Calculated properties

one-shot HSE06 on r2SCAN+rVV10 orbitals and geometries predicts that a free-standing (100) film of 6 cation layers cut from polar orthorhombic (Pca21) Hf0.5Zr0.5O2 (polar axis c, Hf and Zr in alternate planes, at +3% biaxial strain, bare) (remark: this method missed its lab check; it may have no barrier to the lower form; only metastable; the k-mesh can miss a band edge) has a depth of the bulk valence band maximum below the vacuum level of the positive polar face of 8.89 eV and an IP (bulk VBM, P⁻ surface) of 8.40 eV.
r2SCAN+rVV10 predicts that an isolated slab with 8 metal-atom layers built from bulk ferroelectric Pca21 ZrO$_{2}$ in the (011) orientation (polar axis along c, under +3% biaxial strain, 1 OH⁻ adsorbed on the positive surface and 1 H⁺ on the negative surface per 40 Å² cell) (remark: the same calculation in HSE06 missed its lab check; sensitive to the arrangement of H; the k-mesh can miss a band edge) has a depth of the bulk valence band maximum below the vacuum level of the positive polar face of 7.40 eV and an IP (bulk VBM, P⁻ surface) of 5.72 eV.
HSE06 on r2SCAN+rVV10 geometries gives an isolated slab with 8 metal-atom layers built from bulk ferroelectric Pca21 HfO$_{2}$ in the (101) orientation (polar axis c, with 1 × (O²⁻ added on the positive face and O²⁻ taken off on the negative face) per 36 Å² cell) (remark: not checked against measurements; the k-mesh can miss a band edge) an ionization potential (IP) on the positive-polarization side of 7.14 eV, an IP on the negative side of the polarization of 5.72 eV, an electron affinity (positive polarization face) of 2.80 eV, an EA of the negatively polarized surface of 1.38 eV and a calculated E$_{g}$ (counting any surface states) of 4.34 eV.
r2SCAN+rVV10 predicts that an unsupported (001) slab of rutile TiO$_{2}$ (space group P42/mnm) containing 10 cation layers (2×2 supercell, 2 NH$_{3}$ adsorbed on each surface per 84 Å² cell) (remark: not checked against measurements; sensitive to the arrangement of H; the k-mesh can miss a band edge) has an ionisation potential averaged over the two faces of 5.58 eV, a mean of the top- and bottom-surface EAs of 3.16 eV and a calculated E$_{g}$ (counting any surface states) of 2.43 eV.